Computed values

formula, symmetry, theory, remark, net magnetic moment μ [μB per atom]
Li2BeGeS4, I-42m, r²SCAN, -, 0.00
NiO(OH), Cm, r2SCAN+U+rVV10, -, 0.25
CaZnSi, P63/mmc, r²SCAN, -, 0.00
Sr2AuSb, Fm-3m, r²SCAN, -, 0.00
Nb2Cr2C3, P4/mmm, r²SCAN, -, 0.00
V3MoO6, R32, r²SCAN, the magnetic order is undecided, 0.40
YI2Cl, C2/m, r2SCAN+rVV10, -, 0.00
La4Os6O19, I23, r²SCAN, -, 0.07
K2NiF4-type Sr2TiO4, -, r²SCAN, -, 0.00
rock-salt PbTe, Fm-3m, rev-vdW-DF2, -, 0.00
antiperovskite Y3TlC, Pm-3m, r²SCAN, -, 0.00
LaZrTa3O11, P6322, r²SCAN, -, 0.00
HoCoAl2, Cmcm, r²SCAN, 4f moments left out, 0.00
Sc5Ge3, P63/mcm, r²SCAN, -, 0.00
KSn3As3, Pnma, r2SCAN+rVV10, -, 0.00
Y2NiOs3, P63/mmc, r²SCAN, -, 0.00
wurtzite HgSe, -, GGA-PBEsol, -, 0.00
MnFe3Ge8, P4/mmm, r²SCAN, -, 0.00
Mn5FeCo6, Cmmm, r²SCAN, -, 2.10
Rh2Te3, R-3c, r²SCAN, -, 0.00
Hg2InBi5, Cm, r2SCAN+rVV10, -, 0.00
CaZn2Sb2, P-3m1, r²SCAN, -, 0.00
La3Ni2Cu3, P-62m, r²SCAN, -, 0.00
BaRh5P3, Cmcm, r²SCAN, -, 0.00
Ta2AlC MAX phase, P63/mmc, r²SCAN, -, 0.00
Ca4NiZn3, Pmm2, r²SCAN, -, 0.00
TiRhAs, Pnma, r2SCAN+rVV10, -, 0.00
Cs2Ca2TeO6, R-3, r²SCAN, -, 0.00
orthorhombic ZnGeN2, Pna21, r²SCAN, -, 0.00
Ag2MgSnTe4, I-42m, r2SCAN+rVV10, -, 0.00
HgGeTe, P3m1, r2SCAN+rVV10, -, 0.00
ZrPdSn, F-43m, r2SCAN+rVV10, -, 0.00